Calculated properties

| formula | symmetry | case | method | remark | result |
|---|---|---|---|---|---|
| Si₂Ge≡Si• defect at a HfO$_2$/SiO$_2$ dielectric on Si$_{0.75}$Ge$_{0.25}$(001) pseudomorphic to Si | - | 0.4 Å into the Si0.75Ge0.25 from interface 1, the upper (001) face of Si0.75Ge0.25 against SiO2, total charge 0, reaction: Si-H + H2O → Si-OH + H2 | r²SCAN+rVV10 | one path at one site in one model; not checked against measurements | initial-state energy E$_{IS}$ referenced to the isolated neutral passivated dangling bond and H$_2$O(g) -1.84 eV |
| orthorhombic hafnium dioxide | Pca2$_1$, #29 | complex formed by F on the O site and Al on the Hf site (FO–AlHf), charge -1, spin 1/2, on the O site with 3 Hf at a mean 2.10 Å, about C1 symmetry, nucleus: Hf with 6 O at 2.05 to 2.38 Å and 1 F at 2.47 Å, with the most spin | DD-PBE0 on HSE06 geometries | this charge is never the stable one; the electron may be partly the host's own | Voronoi spin population of the atom 0.264 electrons |